DFT results

Task: estimate the HSE06-D3(BJ)//r2SCAN+rVV10 result for the etch step (*O)3Si(OH) + H2O(g) + H2O(g) → (*O)2Si(OH)2 + *OH + H2O(g) (H2O breaking the Si-O back bond, with a second H2O as the proton's relay) on SiO2 (amorphous, free surface OH: 1.4 nm⁻²) (Si center with Si-O distances of 1.62, 1.64, 1.64 and 1.66 Å before reaction, 1.66 Å bond cleaved, 1.45 nm² simulation cell) (remark: not checked against measurements; one patch of a glass that a learned potential made; one site of one small amorphous model; the surface is metastable, as it has a lower form).
Answer: co-adsorption energy of both molecules before reaction (negative if bound) -1.86 eV, reaction energy (from the separated reactants to the separated products) -1.92 eV, reaction energy (from the separated reactants to the adsorbed products, before desorption) -2.33 eV and desorption energy of the gaseous product 0.41 eV